DFT (r2SCAN) predicts that a nanosheet of S8SnZr3 has a formation enthalpy of -1.43 eV per atom.
PET-OMat-S (machine-learned potential) predicts that HgCl (mercury(I) chloride) (space group Fm-3m) (remark: doubtful: it includes the strain energy of another functional's geometry) has a formation enthalpy of -0.34 eV per atom. Measurements on Hg2Cl2 (I4/mmm) find a formation enthalpy of -265 kJ/mol (298 K).
DFT-PBEsol predicts that Ca2HfSnO6 (space group Amm2) has a formation enthalpy of -2.82 eV per atom.
DFT-PBE gives NiSb2Zn (space group P-3m1) a formation enthalpy of -0.14 eV per atom.
DFT-PBEsol gives Cu3Pd3Sn2 (space group R3m) a formation enthalpy of -0.26 eV per atom.
DFT-PBE gives HfO4V (space group I-4m2) (remark: doubtful: it includes the strain energy of another functional's geometry) a formation enthalpy of -2.88 eV per atom.
DFT-PBE gives MgSe2Sn (space group R-3m) a formation enthalpy of -0.84 eV per atom.
DFT-PBE gives K3IBr2 (space group P-3m1) a formation enthalpy of -1.75 eV per atom.
DFT-PBEsol gives KLaO2 (space group R-3m) (remark: doubtful: it includes the strain energy of another functional's geometry) a formation enthalpy of -2.87 eV per atom.
DFT-PBE predicts that Al4AsB2PSb4 (space group P3m1) has a formation enthalpy of 0.03 eV per atom.
DFT-PBEsol predicts that Li2CdPb (space group Fm-3m) has a formation enthalpy of -0.29 eV per atom.
vdW-DF gives PSe2Te2Y (space group P-6m2) (remark: doubtful: it includes the strain energy of another functional's geometry) a formation enthalpy of -0.45 eV per atom.
SevenNet-l3i5 (machine-learned potential) predicts that HfZr3Ti2N6 (space group P-3m1) has a formation enthalpy of -1.71 eV per atom.
DFT (r2SCAN) gives hexagonal nickel(II) telluride a formation enthalpy of -0.17 eV per atom. When NiTe (P63/mmc) is measured, the formation enthalpy is -37.6 kJ/mol (NiAs type, 298 K).
PBE+U gives F7KMn2Na2 (space group I4/mmm) a formation enthalpy of -2.95 eV per atom.
MACE-MPA-0 (machine-learned potential) gives AsB2Ga2Sb3 (space group Pm) a formation enthalpy of 0.17 eV per atom.